Simulation summary

Formula	Case	Functional	Remark	Result
β-Si$_{3}$N$_{4}$(0001) with surface group densities of 6.0 nm⁻² for NH$_{2}$ and 6.0 nm⁻² for NH	etch step (*N)2GeF2 + HF(g) + H2O(g) → (*N)GeF3···*NH + H2O(g) (HF adding across the Ge-N back bond, with H2O as the proton's relay; once the site has reacted with 1 HF; Ge in place of the reacting Si atom; the site also has a dative bond to *NH2), in-plane cell area of 1.50 nm²	r2SCAN+rVV10	charges from the smooth valence density	QTAIM charge of the reacting Ge atom in the transition state 2.39 e; QTAIM charge of the reacting N atom in the transition state -1.98 e; QTAIM charge of the reacting F atom in the transition state -0.81 e; QTAIM charge of the reacting O atom in the transition state -1.28 e
α-cristobalite SiO2(101) with 4.9 single silanols per nm²	etch step (*O)2GeF2 + H2O(g) → (*O)GeF2(OH) + *OH (H2O breaking the Ge-O back bond; once the site has reacted with 1 HF; Ge in place of the reacting Si atom), 1.63 nm² cell	r2SCAN+rVV10	charges from the smooth valence density	QTAIM charge of the reacting Ge atom in the transition state 2.64 e; QTAIM charge of the reacting H atom in the transition state 0.65 e